| crystal | space group | method | result |
|---|---|---|---|
| Sn₂CuPd₄Sr | No. 166 | r2SCAN | interband imaginary permittivity ε″ at 0.5 eV 60; interband imaginary permittivity ε″ at 0.75 eV 27; interband imaginary permittivity ε″ at 1 eV 15; interband imaginary permittivity ε″ at 1.25 eV 12; interband imaginary permittivity ε″ at 1.5 eV 11; interband imaginary permittivity ε″ at 2 eV 9.8 |
| Ga₂In₂La | No. 139 | r2SCAN | PDOS(EF) of lanthanum 5d orbitals per eV per atom of La 0.58; PDOS(EF) of lanthanum 4f orbitals per eV per atom of La 0.17; PDOS(EF) of indium 5s orbitals per eV per atom of In 0.087; PDOS(EF) of indium 5p orbitals per eV per atom of In 0.16; PDOS(EF) of gallium 4s orbitals per eV per atom of Ga 0.12; PDOS(EF) of gallium 4p orbitals per eV per atom of Ga 0.23 |
| ScNi6Si4 | P-6m2 | r2SCAN | average partial charge on scandium by Bader partitioning 1.62 e; average partial charge on nickel by Bader partitioning -0.44 e; average partial charge on silicon by Bader partitioning 0.26 e |
| InAuPd₂ | No. 225 | r2SCAN | density of states at the Fermi energy including spin-orbit interaction 0.36 per eV per atom |
| MnSr₃O₅ | No. 140 | HSE06 | computed band gap 2.8 eV |
| NpBaCs₂F₈ | No. 119 | r2SCAN | magnetic moment 0.2 μB per atom |
| In₂Pt₂Y | No. 164 | r2SCAN | nearest-neighbour Pt–In distance 2.67 Å; nearest-neighbour Y–Pt distance 2.91 Å |
| V₂FeRaNa₂O₈ | No. 12 | HSE06 | largest absolute integrated magnetization in any Fe atomic sphere 3.47 μ_B |
| magnesium metaphosphate (MgP₂O₆) | No. 15 | HSE06 | computed smallest valence-to-conduction band separation at the same k-point 7.89 eV; computed band-gap energy (incl. SOC) 7.89 eV |
| calcium ferrate(IV) (CaFeO₃) | No. 2 | r2SCAN+U | E_f -2.1 eV/atom |
| Mn3Pt4Ga | I4/mmm | r2SCAN | PDOS(EF) of manganese 3d orbitals per eV per atom of Mn 0.14; PDOS(EF) of platinum 5d orbitals per eV per atom of Pt 0.12; PDOS(EF) of gallium 4s orbitals per eV per atom of Ga 0.038; PDOS(EF) of gallium 4p orbitals per eV per atom of Ga 0.18 |
| RhCo₂Ti | No. 123 | r2SCAN | magnetic moment at the Ti site -0.38 μ_B; magnetic moment at the Co site 1.72 μ_B; magnetic moment at the Rh site 0.08 μ_B |
| SnCaTl₂Cl₆ | No. 146 | r2SCAN+rVV10 | nearest-neighbour Ca–Cl distance 2.71 Å; nearest-neighbour Sn–Cl distance 2.79 Å; nearest-neighbour Tl–Cl distance 3.15 Å |
| BaEuI2F2 | P4mm | r2SCAN+rVV10 shifted to the HSE06 gap | threshold energy for direct absorption of 1 per micrometer 3.73 eV; computed absorption onset energy minus bandgap 0.35 eV; threshold energy for direct absorption of 10 per micrometer 4.77 eV; direct-transition absorption coefficient α(589 nm) 0.00 per μm; ideal PCE at 0.5 μm absorber thickness (direct transitions only) 0.8 % |
| Zn₂Ag₄Mg₃ | No. 12 | r2SCAN | interband imaginary permittivity ε″ at 3 eV 13; interband imaginary permittivity ε″ at 5 eV 2.3 |
| LaPt2CuAl | I-4m2 | r2SCAN | real dielectric function ε1(633 nm) -3.7; imaginary part of the relative permittivity at 633 nm 14 |